First-principles data

the Ni-doped Σ7 (321)[-111] symmetric tilt grain boundary of fcc Cu (solute in place of Cu, solute density per area 1.05 nm⁻²) was studied in r2SCAN (remark: the solute's site lies off the boundary plane), where its minimum Ni-Cu distance equals 2.47 Å, its q_Bader(Ni solute) equals -0.10 e and its Δδ_n (normal expansion, relative to clean GB) equals -0.01 Å.